DFT (PBEsol) gives the band of the bend of OH bonded to Si (mixed with the rock of CH3 bonded to C; rock of CH2 bonded to C and N; the higher in wavenumber of 2 such; 2 modes per cell) at the reacting site after the step O-H* + SiMe3(NEt2) → O-SiMe2(NEt2)* + CH4 on amorphous SiO2 with 4.1 OH per nm² (1.5 nm² cell) (remark: not checked against measurements; one small patch, and a learned potential made the glass; the product may have lower forms; rough, from few k-points) an infrared intensity (per cell, summed over both in-plane directions) of 210 km/mol.